Computed values

tetragonal BaSrMo₂O₆ [P4/mmm], ε_biax = -3.6% in the (001) plane / DFT (PBEsol) (remark: doubtful) / energy relative to the unstrained cell 53.94 meV/atom